First-principles data

[DFT (PBEsol)] YScTaNbO₈ (P2) (remark: doubtful): me* = 2.14 m₀
[PET-MAD-S 1.6 (machine-learned potential)] YScInN₃ (Imm2): softest optical mode frequency at q = 0 (negative if unstable) = 127.9 cm^-1
[PBE+D3(BJ)] GaS (P6₃mc), freestanding sheet, number of layers: 2: mean nearest-neighbour distance = 2.356 Å, separation of the outermost nuclei along the surface normal = 12.38 Å, mean interlayer distance = 7.710 Å
[DFT (PBEsol)] ordered Ta₀.₅Nb₀.₅PO₅ (P4mm): mean atomic volume = 12.1 A^3/atom
[DFT (PBE)] TaMnGe4 (C2/m): net spin moment = 0.16 μB/atom
[DFT (PBE)] FeCoAs₂ (Pmn2₁), (100) slab, thickness t = 10.2 Å (remark: doubtful): electron work function = 4.49 eV
[DFT (PBE)] AuCuGe₂ (P3̄m1), (101̄0) slab, thickness t = 10.3 Å: γ_surf = 0.63 J/m²
[DFT (PBEsol)] B11 ZrAg: density of states N(E) averaged over approximately EF ± 0.2 eV = 0.562 states/eV per atom, mean Fermi velocity ⟨vF⟩ = 4.778 10⁵ m/s
[DFT (PBEsol)] MgTaN₂ (P4/mmm), (110) slab, thickness t = 10.9 Å: γ_surf = 1.34 J/m²
[PET-OMat-S (machine-learned potential)] Rb₂PdC₂ (P3̄m1), (112̄0) slab, thickness t = 8.2 Å: γ_surf = 0.29 J/m²
[r2SCAN meta-GGA] Hf2Ti2NbC4N (Imm2): average distance between C and its 6 nearest neighbours = 2.234 Å
[DFT (PBEsol)] ordered Zr₀.₅Ti₀.₅Si₂ (Amm2), As at the Si position (site 4 of 4), sublattice concentration 1/20: substitutional energy = 0.38 eV